Simulation summary

NaSrGaH6 in F-43m | HSE06 | calculated least direct gap 3.22 eV
Rh2BaGe4S6 in Pbca | HSE06 | calculated least direct gap 2.06 eV
Bi2SeS2 in R-3m | HSE06 | calculated least direct gap 1.41 eV | calculated band gap with spin-orbit coupling 0.69 eV
InCsO2 in R-3m | HSE06 | calculated least direct gap 3.61 eV